DFT results

Task: estimate the GGA-PBEsol result for monoclinic InGaAlSb3 (space group Cm) (Cm ordered phase, 57% dissimilar pairs).
Answer: energy relative to the Cm order with 71% unlike pairs 5.602 meV/atom

Q: What does MACE-MPA-0 (machine-learned potential) give for monoclinic InGaAlN3 (space group Cm) (Cm ordered phase, 57% dissimilar pairs)?
A: The energy relative to the Cm order with 71% unlike pairs is 4.188 meV/atom.

Task: estimate the PET-OMAD-S (machine-learned potential) result for orthorhombic InGaAlAs3 (space group Pmm2).
Answer: energy relative to the Cm order with 71% unlike pairs -0.407 meV/atom